## Pb3VBr8 (No. 166)
r²SCAN+U+rVV10 results
magnetic moment per atom: 0.0 μB per atom

## Cr4CoIr3 (No. 139)
r2SCAN meta-GGA results
magnetic moment per atom: 0.0 μB per atom

## Rb6Hg3F14 (No. 143)
r2SCAN meta-GGA results
magnetic moment per atom: 0.1 μB per atom

## TiV2Ga3 (No. 65)
r2SCAN meta-GGA results
magnetic moment per atom: 0.0 μB per atom